First-principles data

Calculations on BaCu2Se3 in P21/m with r²SCAN yield a 450 nm reflectance of 25 %, a 550 nm reflectance of 30 %, a 633 nm reflectance of 32 % and a 650 nm reflectance of 32 %. With r²SCAN, we obtain for Co5Cu in Amm2 an E_f of 0.08 eV/atom.